First-principles data

Mn3Fe in Pmmm by r²SCAN => per-atom electron population of the occupied Mn(3d) states 5.7, occupied Mn 3d band center relative to the Fermi level -2.93 eV, per-atom electron population of the occupied Fe(3d) states 6.8, occupied Fe 3d band center relative to the Fermi level -2.16 eV
TiMnSb in Pnma by r²SCAN => per-atom electron population of the occupied Sb(5p) states 4.0, occupied Sb 5p band center relative to the Fermi level -4.16 eV